Simulation summary

AlZr2Ti (P4/mmm, tetragonal) by HSE -> calculated energy band gap 0.00 eV
BaPb3F8 (Pm-3m, cubic) by PBE0-1/3+SOC -> calculated energy band gap 6.85 eV
Ta4CoCuAl4 (Amm2, orthorhombic) by HSE12 -> calculated energy band gap 0.00 eV
Al4NP2As (R3m, rhombohedral) by HSE -> calculated energy band gap 0.48 eV
Na2SnTeO6 (R3, rhombohedral) by r2SCAN+D3(BJ) -> calculated energy band gap 3.36 eV
ordered Sc0.8In0.2N (Immm, orthorhombic) by HSE -> calculated energy band gap 1.67 eV
ordered Pb2ZnSe2.5Te0.5 (P-3m1, trigonal), cell parameters taken from Pb4Cd2Se5Te by BEEF-vdW -> calculated energy band gap 0.00 eV
SrAgSCl (P4/nmm, tetragonal), uniaxial ε_[001] = +2.4%, ε⊥ = 0 by PBE0 -> calculated energy band gap 2.83 eV
SrCd3O4 (Pm-3m, cubic), cell parameters taken from SrCa3O4 by GGA-PBEsol -> calculated energy band gap 0.00 eV
BiGaO3 (Cm, monoclinic), under biaxial strain of +2% in the (001) plane by mBJ -> calculated energy band gap 3.68 eV
InAl2As3 (I-4m2, tetragonal) by DD-r2SCANH -> calculated energy band gap 2.00 eV
pyrochlore Sc2Si2O7 (Fd-3m), -3% biaxial strain in the (111) plane, other dimensions held by DD-RSH-CAM -> calculated energy band gap 7.70 eV
tetragonal zircon BiVO4 (I41/amd, tetragonal) by PBE0 -> calculated energy band gap 4.59 eV
YHTe2 (P21/m, monoclinic) by DD-PBE0 -> calculated energy band gap 1.52 eV
BaPb3O4 (I4mm, tetragonal), +1.5% strain applied along the [100] axis by MN15 -> calculated energy band gap 4.21 eV
Au4CuSn3 (Pmm2) by r²SCAN -> calculated energy band gap 0.00 eV
ZrN (P-62m, hexagonal) by HSE -> calculated energy band gap 0.00 eV; vs experimental value: ZrN (NaCl type, Fm-3m): band gap 0 eV (a metal, no gap)
NaInS2 (R-3m, rhombohedral) by HSEsol -> calculated energy band gap 2.74 eV; vs experimental value: band gap 2.3 eV
BaNaAuF6 (C2, monoclinic) by r2SCAN+D3(BJ) -> calculated energy band gap 2.33 eV
LaTiAs2 (R-3m) by optB88-vdW -> calculated energy band gap 0.00 eV
Sn5Ge2Si3 (Imm2), -1.6% biaxial strain in the (100) plane by r²SCAN -> calculated energy band gap 0.00 eV
BeSnGe2P4 (I-4, tetragonal) by HSE -> calculated energy band gap 0.00 eV
BaPbI (R-3m, rhombohedral), uniaxial ε_[11-20] = +3%, ε⊥ = 0 by HSEsol -> calculated energy band gap 0.00 eV
RbCdCl3 (P63/mmc, hexagonal) by WC -> calculated energy band gap 3.47 eV